Compound & Space group & Case & Functional & Remark & Result & lab value \\
\hline
LuYO2I2 & P4mm, No. 99 & - & rev-vdW-DF2 & - & volume 23.1 A^3/atom & - \\
ZnMnO2 & I-42d, No. 122 & - & DFT (LDA) & - & net spin moment 0.00 μ_B/atom & - \\
KH4BO4 & I-4 & - & DFT-r2SCAN & - & net spin moment 0.00 μ_B/atom & - \\
LaNb3O6 & Cm, No. 8 & - & DFT-r2SCAN & - & ΔEf -2.97 eV per atom & - \\
SiPN3 & C2/m, No. 12 & - & DD-r2SCANH & - & Eg^dir − Eg (DD-r2SCANH) 0.64 eV & - \\
BaFe2O4 & I-4, No. 82 & transition: Curie & r2SCAN linear response & - & paramagnetic Curie temperature θp from linear-response theory -1451 K; energy width of the spin-wave dispersion from a linear-response (LR) calculation 177 meV & - \\
AuBP2 & P4_2/ncm, No. 138 & - & DFT-r2SCAN & - & net spin moment 0.00 μ_B/atom & - \\
K2LiRh & Fm-3m & - & DFT-r2SCAN & the magnetic order is undecided & largest atomic magnetic moment 0.19 Bohr magnetons; μ_0M_s 0.00 T; magnitude of the spin polarization at the Fermi level 83 %; energy change from FM to the most stable non-FM ordering -0.1 meV per magnetic atom & - \\
Rb2Cr3S4 & Cm, No. 8 & - & DFT-r2SCAN & the magnetic order is undecided & net spin moment 0.00 μ_B/atom & - \\
CsAgCl2 & P4/mmm, No. 123 & - & DFT-r2SCAN & - & net spin moment 0.00 μ_B/atom & - \\
Cs2LiAuCl6 & C2/m, No. 12 & - & DFT-HSE06 & - & calculated direct band gap 1.90 eV & - \\
MgZnMn3Ti3O12 & R3 & - & DFT-r2SCAN & the magnetic order is undecided & net spin moment 0.15 μ_B/atom & - \\
LiYTe2 & R-3m, No. 166 & - & DFT-r2SCAN & - & high-frequency dielectric constant ε∞ (r2SCAN) 7.46 & - \\
Ca2Mg2Pd6Pt3Al6 & R-3m, No. 166 & - & DFT-PBE & - & net spin moment 0.00 μ_B/atom & - \\
CsSrI3 & P6_3/mmc, No. 194 & - & r2SCAN+rVV10 & - & volumetric mass density 4.67 g/cm^3; cohesive energy (E_coh) 3.22 eV per atom & CsSrI3 (Cmcm): density 4.25 g/cm³ (single crystal, Eu-doped) \\
GaVF3 & R3m & - & r2SCAN+U & - & net spin moment 0.00 μ_B/atom & - \\
vacancy-ordered double perovskite Cs2PtBr6 & Fm-3m, No. 225 & - & rev-vdW-DF2 & - & ΔEf -1.10 eV per atom & - \\
CsCl-type RhAl & - & - & DFT-r2SCAN & - & G 117 GPa; E-modulus 298 GPa & - \\
Zr4VGaSb2 & I4/mcm, No. 140 & - & DFT-PBE & - & ΔEf -0.63 eV per atom & - \\
YOs2Ga3 & Cmmm, No. 65 & - & DFT-r2SCAN & - & volume 17.0 A^3/atom & - \\
Ag2F5 & C2/m & - & DFT-HSE06 & - & calculated VBM–CBM gap 1.35 eV & - \\
FeSe & Pnma, No. 62 & - & r2SCAN+rVV10 & - & net spin moment 0.00 μ_B/atom & - \\
LiNdCd2 & Fm-3m, No. 225 & - & DFT-r2SCAN & - & volumetric mass density 6.52 g/cm^3; total density of states (TDOS) at EF 0.496 per eV per atom & - \\
SrZnGe & P6_3/mmc, No. 194 & - & DFT-r2SCAN & - & ΔEf -0.61 eV per atom & - \\